{"formula": "Y8N7F", "sg": "Fm-3m, cubic", "xc": "r²SCAN", "density [g/cm³]": 5.88, "cohesive energy [eV/atom]": 6.28, "states at Fermi level [per eV per atom]": 0.167}
{"formula": "Be2AlSbTe2", "sg": "Pmmm, orthorhombic", "xc": "r2SCAN+rVV10", "bulk modulus [GPa]": 44}
{"formula": "Ir3Si", "sg": "I4/mcm", "case": "interstitial H", "xc": "BEEF-vdW", "binding energy of one added H atom [eV]": -0.79, "volume that one added H atom takes up [Å³]": 3.0, "change of the cell's net moment with one H atom added [μB]": 0.00}
{"formula": "MgInF3", "sg": "Pm-3m, cubic", "case": "point defect H_i", "xc": "r2SCAN+rVV10, against HSE06's band edges", "defect's donor level, below the conduction-band bottom [eV]": 1.39, "defect's acceptor level, above the valence-band top [eV]": 2.28, "defect's deepest level, from the nearer band edge [eV]": 1.39, "formation energy of interstitial H⁺ at the valence-band top [eV]": 0.07}
{"formula": "AgSnBr3", "sg": "R3c, rhombohedral", "xc": "r2SCAN+rVV10", "density [g/cm³]": 4.98, "energy above competing phases [meV/atom]": 39, "cohesive energy [eV/atom]": 2.85}
{"formula": "antiperovskite La3InN", "case": "(111) facet", "xc": "GGA-PBEsol", "work function [eV]": 3.17}
{"formula": "Rb3Ga2AlTe6", "sg": "C2/c, monoclinic", "xc": "HSE", "calculated band gap [eV]": 2.26}
{"formula": "Rh2IrS4", "sg": "C2/m, monoclinic", "xc": "r2SCAN+rVV10", "net moment [μB/atom]": 0.00}
{"formula": "Sr2MgHfO5", "sg": "Ima2, orthorhombic", "xc": "r²SCAN", "net moment [μB/atom]": 0.00}
{"formula": "Li4HgGe2O7", "sg": "Cc", "xc": "r²SCAN", "energy of formation [eV/atom]": -1.86}
{"formula": "As9S7", "sg": "P1", "case": "neutral As vacancy", "xc": "r2SCAN+rVV10", "change of the net moment by a vacancy [μB]": 1}
{"formula": "Sr4HfTi2O10", "sg": "P21, monoclinic", "xc": "HSE", "energy of formation [eV/atom]": -3.27}
{"formula": "Lu15CoTi8O40", "sg": "P1", "case": "no spin", "xc": "r2SCANh", "energy of formation [eV/atom]": -3.54}
{"formula": "CsV2Sb2", "sg": "C2/m, monoclinic", "xc": "r²SCAN", "net moment [μB/atom]": 0.00}
{"formula": "Y5Ni8Rh4", "sg": "I-4m2", "case": "interstitial He", "xc": "GGA-PBEsol", "binding energy of one added He atom [eV]": -0.76, "volume that one added He atom takes up [Å³]": 2.2, "change of the cell's net moment with one He atom added [μB]": 0.00}
{"formula": "MnFe3BAs2", "sg": "P42/m, tetragonal", "xc": "r²SCAN", "density [g/cm³]": 7.27, "energy above competing phases [meV/atom]": 100, "cohesive energy [eV/atom]": 4.33, "states at Fermi level [per eV per atom]": 0.41}